Computed values

formula & system & theory & remark & result \\
\hline
Ge–Ge oxidation in GeF₃–GeH₃ (Ge cluster model) by HO₂⁻(aq) & microsolvated by 3 additional H2O, c(etchant) = 1 mol/L, oxidation in multiple steps & ωB97M-V/C-PCM//B3LYP-D4 & this method missed its lab check; the vibrations don't confirm a saddle & Gibbs energy of the fifth transition state relative to the separated reactants (Ge-O forms and Ge-O breaks, 25 °C) 8.7 kJ/mol \\
H₃PO₄-promoted Si–N bond cleavage by H2O in aqueous solution at a Si(OH)-NH corner of the silicon nitride model cage Si₄(NH)₆ (H on the other corners) & 3 added explicit waters, c(etchant) = 1 mol/L, along the associative path & ωB97M-V/C-PCM//B3LYP-D4 & this method missed its lab check; the vibrations don't confirm a saddle & free energy of TS5 (Si-O bond breaking) at 25 °C with respect to the separated reactants 3.1 kJ mol⁻¹ \\
the aqueous oxidation of the Si-Si bond of SiF3-SiH3 (a cluster model of silicon) by HO2⁻ & 3 further explicit waters, etchant at 1 mol/L, multistep oxidation & LC-ωPBE-D3(BJ)/SMD//B3LYP-D4 & this method missed its lab check & Gibbs energy of the fifth transition state relative to the separated reactants (Si-O forms, Si-Si breaks, O-O breaks and H transfer, 25 °C) 7.1 kJ/mol; relative Gibbs energy of the post-reaction complex (25 °C, separated reactants as zero) -597.4 kJ mol⁻¹ \\
aqueous cleavage of the Si-N bond of Si(NH2)2F-NHSiH3 (a cluster model of silicon nitride) by H2O2 (keeping its O-O bond) & 3 added explicit waters, c(etchant) = 1 mol/L, along the associative path & r2SCAN-D4/SMD//B3LYP-D4 & this method missed its lab check & Gibbs energy of the fifth transition state relative to the separated reactants (Si-O forms, 25 °C) 13.8 kJ/mol; ΔG of the fifth intermediate (adduct) vs. separated reactants at 25 °C -44.0 kJ mol⁻¹; G_rel of intermediate 6 (adduct, 25 °C, zero at isolated reactants) -24.6 kJ mol⁻¹; Gibbs energy of the seventh transition state relative to the separated reactants (H transfer, 25 °C) -11.1 kJ/mol; ΔG(INT7) vs. separated reactants (adduct, 25 °C) -15.6 kJ mol⁻¹; Gibbs energy of the eighth transition state relative to the separated reactants (Si-N breaks, 25 °C) -5.7 kJ/mol \\
H₂PO₄⁻-mediated Si–N bond breaking in the SiF₃-N(SiH₃)₂ cluster model of silicon nitride in water & 3 added explicit waters, c(etchant) = 1 mol/L, along the associative path & r2SCAN-D4/SMD//B3LYP-D4 & this method missed its lab check; the vibrations don't confirm a saddle & Gibbs free energy of TS5 (H transfer) relative to the separated reactants at 25 °C -15.2 kJ mol⁻¹ \\
H₂PO₄⁻-mediated Si–O bond scission in the SiO₂ model cluster Si(OSiH₃)F₂-OSiH₃ in water & 3 added explicit waters, c(etchant) = 1 mol/L, along the associative path & PBE0-D3(BJ)/SMD//B3LYP-D4 & this method missed its lab check & free energy of TS5 (Si-O bond breaking) at 25 °C with respect to the separated reactants 46.5 kJ mol⁻¹; relative Gibbs energy of the post-reaction complex (25 °C, separated reactants as zero) 19.4 kJ mol⁻¹ \\
OH⁻-mediated Ge–O bond scission in the GeO₂ model cluster Ge(OH)F₂-OGe(OH)₃ in water & 3 added explicit waters, c(etchant) = 1 mol/L, along the associative path & ωB97M-V/SMD//B3LYP-D4 & this method missed its lab check & free energy of TS5 (2 H transfers) relative to isolated reactants at 25 °C -48.5 kJ mol⁻¹; ΔG of the fifth intermediate (adduct) vs. separated reactants at 25 °C -68.5 kJ mol⁻¹; TS6 Gibbs energy vs. free reactants (Ge-O bond rupture, 25 °C) -66.5 kJ mol⁻¹; relative Gibbs energy of the post-reaction complex (25 °C, separated reactants as zero) -99.0 kJ mol⁻¹ \\